{"compound": "Zr₄CN₃", "space_group": "C2/m", "method": "r2SCAN meta-GGA", "ΔEf [eV/atom]": -1.80}
{"compound": "GaSe", "system": "sheet", "method": "r2SCAN meta-GGA", "remark": "doubtful: it includes the strain energy of another functional's geometry", "ΔEf [eV/atom]": -0.68}
{"compound": "Nb₂Mo₂W₂IrPt", "space_group": "P1", "system": "periodic 2/2 multilayer", "method": "r2SCAN meta-GGA", "ΔEf [eV/atom]": -0.19}
{"compound": "RhNiCu", "space_group": "P3m1", "method": "DFT-LDA", "remark": "doubtful: it includes the strain energy of another functional's geometry", "ΔEf [eV/atom]": 0.09}